First-principles data

DFT (r2SCAN) gives LaYSnSe in #160 a formation energy from the elements of -1.51 eV atom⁻¹.
DFT-PBEsol predicts that Cd2Pb2BiAs3 in #5 has a formation energy from the elements of 0.11 eV atom⁻¹.
RPA@r2SCAN gives Y2SiSe in #123 a formation energy from the elements of -1.48 eV atom⁻¹.
SG4 gives WPt2Cu in #123 a formation energy from the elements of -0.27 eV atom⁻¹.
DFT (r2SCAN) predicts that CsBe4P3 in #123 has a formation energy from the elements of -0.46 eV atom⁻¹.
SevenNet-0 (machine-learned potential) gives Na2ThPbSeS3 in #6 a formation energy from the elements of -1.33 eV atom⁻¹.
hybrid DFT (HSE06) gives TiWSSe3 in #156 (remark: doubtful: it includes the strain energy of another functional's geometry) a formation energy from the elements of -0.92 eV atom⁻¹.
In experiments on Cu2In (η, P63/mmc), the formation enthalpy is -24 kJ/mol. r2SCAN+SOC predicts that Cu2In in #129 has a formation energy from the elements of 0.04 eV atom⁻¹.
DFT (LDA) gives RbLiCdO2 in C2/m (remark: doubtful: it includes the strain energy of another functional's geometry) a formation energy from the elements of -1.58 eV atom⁻¹.
DFT (r2SCAN) predicts that V3Ta2TiC6 in #99 has a formation energy from the elements of -0.69 eV atom⁻¹.
DFT-PBEsol gives Pb6Se5 in #12 a formation energy from the elements of -0.40 eV atom⁻¹.
mBEEF predicts that Ca2ScAg3 in #123 has a formation energy from the elements of -0.36 eV atom⁻¹.